1. NaAgIn2S4 (C2/m), at 3 GPa: PET-MAD-S 1.6+D3(BJ) (machine-learned potential) volume 19.4 Å³ per atom